Calculated properties

Compound  Symmetry  Method  Remark  Result
CsHIF7  P-1  DFT-r2SCAN  -  bandgap pressure coefficient αP -43.4 meV/GPa; calculated dE_g/d ln V 0.58 eV; calculated logarithmic volume derivative of the minimum direct bandgap 0.50 eV; modulus of hydrostatic compression 13.3 GPa
Cd2SiS4  I-42m  r²SCAN+rVV10  -  bandgap pressure coefficient αP 104 meV/GPa; calculated dE_g/d ln V -4.05 eV; calculated logarithmic volume derivative of the minimum direct bandgap -2.16 eV; modulus of hydrostatic compression 38.9 GPa
C10H11BrO3  Cc  r²SCAN+rVV10  -  bandgap pressure coefficient αP -15.6 meV/GPa; calculated dE_g/d ln V 0.20 eV; calculated logarithmic volume derivative of the minimum direct bandgap 0.22 eV; modulus of hydrostatic compression 13.1 GPa
Ba2VO2F5  P-1  DFT-r2SCAN  -  bandgap pressure coefficient αP 15.3 meV/GPa; calculated dE_g/d ln V -0.65 eV; calculated logarithmic volume derivative of the minimum direct bandgap -0.66 eV; modulus of hydrostatic compression 42.3 GPa
NaGdO2  I4_1/amd  DFT-r2SCAN  -  bandgap pressure coefficient αP 82.8 meV/GPa; calculated dE_g/d ln V -7.40 eV; calculated logarithmic volume derivative of the minimum direct bandgap -6.84 eV; logarithmic volume derivative of the magnetic moment 0.03; modulus of hydrostatic compression 89.4 GPa
Ag2BeSnS4  I-42m  DFT-r2SCAN  -  bandgap pressure coefficient αP 22.4 meV/GPa; calculated dE_g/d ln V -1.49 eV; calculated logarithmic volume derivative of the minimum direct bandgap -1.49 eV; modulus of hydrostatic compression 66.2 GPa
Ba4Te3S  Pmmm  r²SCAN+rVV10  -  bandgap pressure coefficient αP -52.9 meV/GPa; calculated dE_g/d ln V 1.85 eV; calculated logarithmic volume derivative of the minimum direct bandgap 1.85 eV; modulus of hydrostatic compression 34.9 GPa
Mn2O(BO3)  P2_1/c  r²SCAN+U  -  bandgap pressure coefficient αP -10.8 meV/GPa; calculated dE_g/d ln V 1.46 eV; calculated logarithmic volume derivative of the minimum direct bandgap 1.45 eV; logarithmic volume derivative of the magnetic moment 0.13; modulus of hydrostatic compression 134 GPa
AgInGeSe4  I-4  r²SCAN+rVV10  -  bandgap pressure coefficient αP -33.9 meV/GPa; calculated dE_g/d ln V 1.09 eV; calculated logarithmic volume derivative of the minimum direct bandgap 1.09 eV; modulus of hydrostatic compression 32.0 GPa
CHF2KO4S2  P21/c  r²SCAN+rVV10  -  bandgap pressure coefficient αP 11.3 meV/GPa; calculated dE_g/d ln V -0.24 eV; calculated logarithmic volume derivative of the minimum direct bandgap -0.14 eV; modulus of hydrostatic compression 21.7 GPa
Mn3Si2Se6  P-31c  DFT-r2SCAN  -  bandgap pressure coefficient αP -66.4 meV/GPa; calculated dE_g/d ln V 3.00 eV; calculated logarithmic volume derivative of the minimum direct bandgap 3.31 eV; logarithmic volume derivative of the magnetic moment 0.16; modulus of hydrostatic compression 45.1 GPa
Ba3CaBi2O9  P-3m1  DFT-r2SCAN  -  bandgap pressure coefficient αP 53.0 meV/GPa; calculated dE_g/d ln V -5.86 eV; calculated logarithmic volume derivative of the minimum direct bandgap -5.00 eV; modulus of hydrostatic compression 111 GPa
MgInVO4  P4_1  r²SCAN+U  -  bandgap pressure coefficient αP -7.4 meV/GPa; calculated dE_g/d ln V 1.18 eV; calculated logarithmic volume derivative of the minimum direct bandgap 1.02 eV; logarithmic volume derivative of the magnetic moment 0.10; modulus of hydrostatic compression 160 GPa
Ca4Bi2O  I4/mmm  r²SCAN+rVV10  -  bandgap pressure coefficient αP -32.2 meV/GPa; calculated dE_g/d ln V 1.64 eV; calculated logarithmic volume derivative of the minimum direct bandgap 1.18 eV; modulus of hydrostatic compression 51.1 GPa
SrGeMoO5  C2/c  r²SCAN+U  -  bandgap pressure coefficient αP -9.7 meV/GPa; calculated dE_g/d ln V 1.11 eV; calculated logarithmic volume derivative of the minimum direct bandgap 0.77 eV; logarithmic volume derivative of the magnetic moment 0.09; modulus of hydrostatic compression 114 GPa
Dy(SeO3)Cl  Pnma  DFT-r2SCAN  4f levels left out  bandgap pressure coefficient αP -52.0 meV/GPa; calculated dE_g/d ln V 1.79 eV; modulus of hydrostatic compression 34.3 GPa